First-principles data

Q: What does DFT-PBEsol give for Al2Pd (space group Fm-3m) (pressure: 4 GPa)?
A: The mean atomic volume is 16.5 Å3/atom.

Task: estimate the DFT (LDA) result for Ti2FeIrCo2Al2 (space group P-4m2).
Answer: density of states within about 0.2 eV of the Fermi energy 0.737 states/eV per atom and largest atomic spin magnetic moment 0.003 Bohr magnetons

Q: What does r2SCAN+D3(BJ) give for Ga2InSe2Te (space group P3m1) (-1% equibiaxial strain in (0001))?
A: The calculated direct band gap is 0.734 eV.

Task: estimate the SevenNet-l3i5 (machine-learned potential) result for BiIn2LaO6 (space group P-6m2).
Answer: mean atomic volume 15.9 Å3/atom